Computed values

At the r²SCAN+rVV10 on rescaled rev-vdW-DF2 geometries level, one tantalum atom incorporated on the cobalt sublattice of CoSi2 at 3.8 Å below the Co/Si-terminated (110) face (remark: the same calculation in rev-vdW-DF2 missed its lab check on pure metals; metastable, as the impurity lies lower away from the site) shows an incorporation energy of Ta in place of Co with respect to crystalline Ta and ferromagnetic crystalline Co of 2.47 eV.
According to RPBE on rescaled rev-vdW-DF2 geometries, an isolated In impurity on an outermost-layer site of the (100) surface of ferromagnetic Ni (remark: the same calculation in rev-vdW-DF2 missed its lab check on pure metals) has a ΔE for host + InH3(g) → host with In replacing one Ni + 3/2 H2(g) + Ni(s, ferromagnetic) of -2.94 eV and an impurity segregation energy, E(this site) − E(same site type 5.2 Å deep) of -1.55 eV.
At the RPBE on rescaled rev-vdW-DF2 geometries level, one Rh atom filling a monovacancy 2.2 Å beneath the Ti(0001) surface (remark: the same calculation in rev-vdW-DF2 missed its lab check on pure metals; magnetic, but relaxed without spin) shows a substitutional energy of Rh at the Ti site (μ_Rh and μ_Ti from the pure solids) of -0.92 eV and an impurity segregation energy, E(this site) − E(same site type 4.5 Å deep) of 0.07 eV.
According to rev-vdW-DF2, Nb_Si in CsCl-type RuSi(110) (Ru/Si termination, site depth 4.2 Å) (remark: this method missed its lab check on pure metals) has a substitutional energy of Nb at the Si site (μ_Nb and μ_Si from the pure solids) of 0.54 eV.
At the r²SCAN+rVV10 on rescaled rev-vdW-DF2 geometries level, Zn_Ti defect at a depth of 1.3 Å in Si-terminated C49-TiSi2(021) (lattice parameters a < c < b, relaxed Zn sits off-site) (remark: the same calculation in rev-vdW-DF2 missed its lab check on pure metals; the real surface would probably be partly covered by its own adatoms) shows a substitutional energy of Zn at the Ti site (μ_Zn and μ_Ti from the pure solids) of 2.65 eV.
At the BEEF-vdW on rescaled rev-vdW-DF2 geometries level, substitutional Rh at the Ru site 2.1 Å below the Al/Ru-terminated RuAl(110) surface (remark: the same calculation in rev-vdW-DF2 missed its lab check on pure metals) shows a substitutional energy of Rh at the Ru site (μ_Rh and μ_Ru from the pure solids) of -0.93 eV and an impurity segregation energy, E(this site) − E(same site type 4.2 Å deep) of 0.02 eV.
At the RPBE on r²SCAN geometries level, an V atom occupying an Zr site in amorphous Ni50Zr50 (site-averaged) (remark: not checked against measurements; a learned potential made the glass; only 2 sites gave a value) shows a substitution energy relative to bulk V and bulk Zr of 0.61 eV.
At the r²SCAN+rVV10 on rescaled rev-vdW-DF2 geometries level, Zn_Si in ZrSi2(021) (Si termination, depth 0.4 Å) (b > a > c) (remark: the same calculation in rev-vdW-DF2 missed its lab check on pure metals) shows a substitutional energy of Zn at the Si site (μ_Zn and μ_Si from the pure solids) of 0.47 eV and an impurity segregation energy, E(this site) − E(same site type 5.3 Å deep) of -0.30 eV.
At the r²SCAN+rVV10 on rescaled rev-vdW-DF2 geometries level, Rh_Si in NbSi2(10-12) (Si termination, depth 0.4 Å) (remark: the same calculation in rev-vdW-DF2 missed its lab check on pure metals) shows a substitutional energy of Rh at the Si site (μ_Rh and μ_Si from the pure solids) of 0.83 eV and an impurity segregation energy, E(this site) − E(same site type 4.1 Å deep) of -0.66 eV.
According to r²SCAN, Ga-for-Cu substitution in amorphous Cu50Ta50 (site-averaged) (remark: not checked against measurements; a learned potential made the glass; only 2 sites gave a value) has a substitution energy relative to bulk Ga and bulk Cu of -0.61 eV.
According to PBEsol on r²SCAN geometries, Sb-for-Ni substitution in amorphous Ni60Nb40 (site-averaged) (remark: not checked against measurements; a learned potential made the glass; only 2 sites gave a value) has a substitution energy relative to bulk Sb and bulk Ni of 0.61 eV.
According to BEEF-vdW on rescaled rev-vdW-DF2 geometries, Zn in place of one N atom in the top plane of the TiN(100) surface (Zn relaxes off the site) (remark: the same calculation in rev-vdW-DF2 missed its lab check on pure metals; run without spin, though it may be magnetic) has an energy to substitute Zn for N, with Zn from Zn(s) and N released as gaseous NH3 minus 3/2 H2 of 2.25 eV and an impurity segregation energy, E(this site) − E(same site type 4.3 Å deep) of -3.95 eV.
According to RPBE on rescaled rev-vdW-DF2 geometries, substitutional Ru at the Ti site 3.1 Å below the Si/Ti-terminated TiSi(210) surface (lattice constants b < c < a) (remark: the same calculation in rev-vdW-DF2 missed its lab check on pure metals) has a substitutional energy of Ru at the Ti site (μ_Ru and μ_Ti from the pure solids) of 1.21 eV and an impurity segregation energy, E(this site) − E(same site type 5.1 Å deep) of -0.04 eV.
According to r²SCAN+rVV10 on rescaled rev-vdW-DF2 geometries, Nb in place of one Al atom 2.1 Å below the Al/Ni-terminated NiAl(110) surface (remark: the same calculation in rev-vdW-DF2 missed its lab check on pure metals) has a substitutional energy of Nb at the Al site (μ_Nb and μ_Al from the pure solids) of 1.30 eV and an impurity segregation energy, E(this site) − E(same site type 4.2 Å deep) of -0.35 eV.
At the r²SCAN+rVV10 on rescaled rev-vdW-DF2 geometries level, Nb substituting for one Al atom in the top layer of Al/Rh-terminated RhAl(110) (remark: the same calculation in rev-vdW-DF2 missed its lab check on pure metals) shows a substitutional energy of Nb at the Al site (μ_Nb and μ_Al from the pure solids) of 1.50 eV and an impurity segregation energy, E(this site) − E(same site type 4.3 Å deep) of -0.44 eV.
At the r²SCAN level, Pd on Ta's site in amorphous Ni50Ta50 (mean over sites) (remark: not checked against measurements; a learned potential made the glass; only 2 sites gave a value) shows a substitution energy relative to bulk Pd and bulk Ta of -0.46 eV.